Sn3S5Se (R3) by rVV10 -> lowest optical phonon frequency at Γ (imaginary shown as negative) 64.45 cm⁻¹
Ga₃Al₂N₄P (#160), (101̄0) plane strained biaxially by +0.5% by r2SCAN -> lowest optical phonon frequency at Γ (imaginary shown as negative) 72.25 cm⁻¹
wolframite NiWO₄, +2% biaxial strain in (001), no Poisson relaxation by HSE06 (remark: not the ground state) -> lowest optical phonon frequency at Γ (imaginary shown as negative) 85.37 cm⁻¹
CaPbTe₂ (#166) by PET-OMat-S (machine-learned potential) -> lowest optical phonon frequency at Γ (imaginary shown as negative) 52.45 cm⁻¹, orientation-averaged phonon thermal conductivity at 300 K 1.366 W/(m K), in-plane (⊥ c) lattice thermal conductivity at 300 K 1.331 W/(m K), lattice thermal conductivity in the c direction at 300 K 1.437 W/(m K), mean phonon thermal conductivity κph at 300 K, excluding phonon-isotope scattering 1.374 W/(m K)
BaGeTe2 (R-3m) by PET-MAD-S 1.6 (machine-learned potential) -> lowest optical phonon frequency at Γ (imaginary shown as negative) 31.04 cm⁻¹
Y₂ScGaN₄ (#160) by PET-OMAD-S+D3(BJ) (machine-learned potential) -> lowest optical phonon frequency at Γ (imaginary shown as negative) 89.94 cm⁻¹, orientation-averaged phonon thermal conductivity at 300 K 5.939 W/(m K), in-plane (⊥ c) lattice thermal conductivity at 300 K 7.254 W/(m K), mean phonon thermal conductivity κph at 300 K, excluding phonon-isotope scattering 5.955 W/(m K)
BaRhSi₂ (#166) by PET-OMAD-S (machine-learned potential) -> lowest optical phonon frequency at Γ (imaginary shown as negative) 102.3 cm⁻¹
TaSi₇C₂Ge₆ (#44) by PBEsol -> lowest optical phonon frequency at Γ (imaginary shown as negative) -55.97 cm⁻¹
Ta2PtAl3 (R-3m) by EAM (force field) (remark: doubtful: it relaxed to a cell whose proportions differ from the given one's by over 8%) -> lowest optical phonon frequency at Γ (imaginary shown as negative) -46.93 cm⁻¹
Y3Al4Ge2 (P-62m) by SevenNet-l3i5 (machine-learned potential) -> lowest optical phonon frequency at Γ (imaginary shown as negative) 102.9 cm⁻¹
Sc4NbV3Si4 (I-42m) by PBEsol -> lowest optical phonon frequency at Γ (imaginary shown as negative) 131.4 cm⁻¹
Li₄NI (#129) by HSE06+D3 -> lowest optical phonon frequency at Γ (imaginary shown as negative) -227.3 cm⁻¹
InAl₅P₄As₂ (#156) by r2SCAN -> lowest optical phonon frequency at Γ (imaginary shown as negative) 41.70 cm⁻¹
Al₂CS (#115) by PBEsol -> lowest optical phonon frequency at Γ (imaginary shown as negative) 219.6 cm⁻¹
SnGe₅ (#44), (010) plane strained biaxially by +3% by PET-MAD-S 1.6 (machine-learned potential) -> lowest optical phonon frequency at Γ (imaginary shown as negative) 70.47 cm⁻¹
Al₂Te₅ (#36), (001) plane strained biaxially by -1% by rVV10 -> lowest optical phonon frequency at Γ (imaginary shown as negative) 19.16 cm⁻¹